DFT results

CdMnSi in P4/nmm, No. 129, in the unit cell of MgMnSi
functional: HSE06
remark: doubtful
single-crystal elastic constant C44: 33.45 GPa
Poisson's ratio ν$_{H}$ in the Hill approximation: -0.011
speed of sound (longitudinal, polycrystalline): 3.520 km s⁻¹
shear sound speed (polycrystalline): 2.502 km s⁻¹
Debye temperature from elastic constants: 308.1 K

Ce3ZnN in P4/mmm, on the lattice of La3ZnN
functional: SevenNet-0 (machine-learned potential)
single-crystal elastic constant C44: 23.50 GPa
Poisson's ratio ν$_{H}$ in the Hill approximation: 0.271
speed of sound (longitudinal, polycrystalline): 2.681 km s⁻¹
shear sound speed (polycrystalline): 1.502 km s⁻¹
Debye temperature from elastic constants: 169.7 K

CsLaO$_{2}$ in R$\bar{3}$m, No. 166
functional: MACE-MPA-0 (machine-learned potential)
single-crystal elastic constant C44: 17.80 GPa
Poisson's ratio ν$_{H}$ in the Hill approximation: 0.277
speed of sound (longitudinal, polycrystalline): 4.150 km s⁻¹
shear sound speed (polycrystalline): 2.305 km s⁻¹
Debye temperature from elastic constants: 273.7 K

As$_{7}$Ga$_{6}$In in R3m, No. 160
functional: PET-OMat-S (machine-learned potential)
single-crystal elastic constant C44: 30.83 GPa
Poisson's ratio ν$_{H}$ in the Hill approximation: 0.246
hardness (Vickers, empirical estimate): 5.201 GPa
speed of sound (longitudinal, polycrystalline): 4.485 km s⁻¹
shear sound speed (polycrystalline): 2.601 km s⁻¹
Debye temperature from elastic constants: 295.3 K

Ta2MoWCo8 in P-4m2
functional: SevenNet-0 (machine-learned potential)
single-crystal elastic constant C44: 75.72 GPa
Poisson's ratio ν$_{H}$ in the Hill approximation: 0.372
speed of sound (longitudinal, polycrystalline): 5.034 km s⁻¹
shear sound speed (polycrystalline): 2.269 km s⁻¹
Debye temperature from elastic constants: 329.0 K

Zr2VNiGe2 in P-4m2
functional: PBEsol
single-crystal elastic constant C44: 69.95 GPa
Poisson's ratio ν$_{H}$ in the Hill approximation: 0.287
speed of sound (longitudinal, polycrystalline): 5.877 km s⁻¹
shear sound speed (polycrystalline): 3.211 km s⁻¹
Debye temperature from elastic constants: 422.5 K

CoIn$_{8}$Sc$_{2}$ in P4/mmm, No. 123
functional: PET-OMat-S (machine-learned potential)
single-crystal elastic constant C44: 24.02 GPa
Poisson's ratio ν$_{H}$ in the Hill approximation: 0.320
speed of sound (longitudinal, polycrystalline): 3.631 km s⁻¹
shear sound speed (polycrystalline): 1.867 km s⁻¹
Debye temperature from elastic constants: 221.2 K

Ca2MnBr6 in R-3
functional: r²SCAN+rVV10
single-crystal elastic constant C44: 5.53 GPa
largest single-site spin moment (m$_{max}$): 4.520 μB
Poisson's ratio ν$_{H}$ in the Hill approximation: 0.269

BGaN$_{2}$ in P$\bar{6}$m2, No. 187
functional: PET-MAD-S 1.6+D3(BJ) (machine-learned potential)
single-crystal elastic constant C44: 3.02 GPa
Poisson's ratio ν$_{H}$ in the Hill approximation: 0.399

FeHf$_{2}$Ir in P4/mmm, No. 123
functional: MACE-MPA-0 (machine-learned potential)
single-crystal elastic constant C44: 73.39 GPa
Poisson's ratio ν$_{H}$ in the Hill approximation: 0.339
speed of sound (longitudinal, polycrystalline): 3.905 km s⁻¹
shear sound speed (polycrystalline): 1.928 km s⁻¹
Debye temperature from elastic constants: 252.4 K

Al5PtNi2 in I4/mmm
functional: PET-OMat-S (machine-learned potential)
single-crystal elastic constant C44: 50.32 GPa
Poisson's ratio ν$_{H}$ in the Hill approximation: 0.339
speed of sound (longitudinal, polycrystalline): 5.554 km s⁻¹
shear sound speed (polycrystalline): 2.741 km s⁻¹
Debye temperature from elastic constants: 384.1 K

FeLa$_{2}$O$_{6}$Rh in R$\bar{3}$, No. 148
functional: SevenNet-l3i5 (machine-learned potential)
single-crystal elastic constant C44: 57.77 GPa
Poisson's ratio ν$_{H}$ in the Hill approximation: 0.331
speed of sound (longitudinal, polycrystalline): 5.648 km s⁻¹
shear sound speed (polycrystalline): 2.838 km s⁻¹
Debye temperature from elastic constants: 408.0 K

AlF$_{6}$NiTl in P312, No. 149
functional: PBEsol
single-crystal elastic constant C44: 13.28 GPa
largest single-site spin moment (m$_{max}$): 1.690 μB
Poisson's ratio ν$_{H}$ in the Hill approximation: 0.334
speed of sound (longitudinal, polycrystalline): 3.771 km s⁻¹
shear sound speed (polycrystalline): 1.882 km s⁻¹
Debye temperature from elastic constants: 253.6 K

AlMg$_{2}$O$_{6}$Ta in R3, No. 146, in the unit cell of Mg$_{2}$ScTaO$_{6}$
functional: MACE-MPA-0 (machine-learned potential)
single-crystal elastic constant C44: 28.37 GPa
Poisson's ratio ν$_{H}$ in the Hill approximation: 0.353
speed of sound (longitudinal, polycrystalline): 5.219 km s⁻¹
shear sound speed (polycrystalline): 2.487 km s⁻¹
Debye temperature from elastic constants: 370.6 K

AgAuCe$_{2}$Sn$_{2}$ in P3m1, No. 156
functional: MACE-MPA-0 (machine-learned potential)
single-crystal elastic constant C44: 49.90 GPa
Poisson's ratio ν$_{H}$ in the Hill approximation: 0.256
speed of sound (longitudinal, polycrystalline): 3.604 km s⁻¹
shear sound speed (polycrystalline): 2.063 km s⁻¹
Debye temperature from elastic constants: 232.6 K

RuSn$_{2}$ in Fm$\bar{3}$m, No. 225
functional: r2SCAN
single-crystal elastic constant C44: 26.36 GPa
Poisson's ratio ν$_{H}$ in the Hill approximation: 0.390
speed of sound (longitudinal, polycrystalline): 4.182 km s⁻¹
shear sound speed (polycrystalline): 1.778 km s⁻¹
Debye temperature from elastic constants: 216.1 K

CaO$_{6}$Y$_{2}$Zr in R3, No. 146
functional: SevenNet-0+D3(BJ) (machine-learned potential)
single-crystal elastic constant C44: 57.31 GPa
Poisson's ratio ν$_{H}$ in the Hill approximation: 0.314
speed of sound (longitudinal, polycrystalline): 6.526 km s⁻¹
shear sound speed (polycrystalline): 3.401 km s⁻¹
Debye temperature from elastic constants: 468.2 K

GaNb$_{2}$Si in P6$_{3}$/mmc, No. 194
functional: PET-OMAD-S (machine-learned potential)
single-crystal elastic constant C44: 127.5 GPa
Poisson's ratio ν$_{H}$ in the Hill approximation: 0.256
speed of sound (longitudinal, polycrystalline): 6.046 km s⁻¹
shear sound speed (polycrystalline): 3.465 km s⁻¹
Debye temperature from elastic constants: 443.4 K

LaMg$_{3}$Zr$_{2}$ in P4/mmm, No. 123
functional: SevenNet-l3i5 (machine-learned potential)
single-crystal elastic constant C44: 29.66 GPa
Poisson's ratio ν$_{H}$ in the Hill approximation: 0.365
speed of sound (longitudinal, polycrystalline): 4.149 km s⁻¹
shear sound speed (polycrystalline): 1.915 km s⁻¹
Debye temperature from elastic constants: 220.7 K

AsC$_{2}$InV$_{4}$ in P$\bar{6}$m2, No. 187
functional: PET-OMat-S (machine-learned potential)
single-crystal elastic constant C44: 123.6 GPa
Poisson's ratio ν$_{H}$ in the Hill approximation: 0.229
speed of sound (longitudinal, polycrystalline): 6.670 km s⁻¹
shear sound speed (polycrystalline): 3.955 km s⁻¹
Debye temperature from elastic constants: 558.2 K

Cd$_{3}$Hg$_{3}$S$_{2}$Te$_{4}$ in P3m1, No. 156
functional: r2SCAN
single-crystal elastic constant C44: 11.28 GPa
Poisson's ratio ν$_{H}$ in the Hill approximation: 0.363
speed of sound (longitudinal, polycrystalline): 3.076 km s⁻¹
shear sound speed (polycrystalline): 1.425 km s⁻¹
Debye temperature from elastic constants: 150.4 K

Ni$_{2}$Si$_{2}$Zr in I4/mmm, No. 139
functional: SevenNet-l3i5 (machine-learned potential)
single-crystal elastic constant C44: 62.07 GPa
Poisson's ratio ν$_{H}$ in the Hill approximation: 0.363
speed of sound (longitudinal, polycrystalline): 6.345 km s⁻¹
shear sound speed (polycrystalline): 2.944 km s⁻¹
Debye temperature from elastic constants: 411.4 K

AgCuHgPbS$_{4}$ in I$\bar{4}$, No. 82
functional: PET-OMAD-S (machine-learned potential)
single-crystal elastic constant C44: 24.07 GPa
Poisson's ratio ν$_{H}$ in the Hill approximation: 0.379
speed of sound (longitudinal, polycrystalline): 3.579 km s⁻¹
shear sound speed (polycrystalline): 1.581 km s⁻¹
Debye temperature from elastic constants: 186.6 K

HgPSb in R3m, No. 160
functional: SevenNet-0 (machine-learned potential)
remark: doubtful: it relaxed to a cell whose proportions differ from the given one's by over 8%
single-crystal elastic constant C44: 1.93 GPa
Poisson's ratio ν$_{H}$ in the Hill approximation: 0.350
speed of sound (longitudinal, polycrystalline): 1.927 km s⁻¹
shear sound speed (polycrystalline): 0.924 km s⁻¹
Debye temperature from elastic constants: 100.7 K